First-principles data

HfZrO4 [P21], Er on Hf's site, an ordered alloy by HSE06 hybrid DFT -> nearest-neighbour Er–O distance, charge state +1 2.10 Å, magnitude of the Er displacement from its lattice site for defect charge +1 0.25 Å, nearest-neighbour Er–O distance, charge state -1 2.16 Å, magnitude of the Er displacement from its lattice site for defect charge -1 0.04 Å